Computed values

When the (0001) surface of telluronevskite (Bi3TeSe2) (space group P-3m1) is calculated with r2SCAN+rVV10, the workfunction is 5.01 eV. We ran r2SCAN on the (101) surface of La2TiN3 (space group Cmcm) and found that its workfunction is 2.34 eV.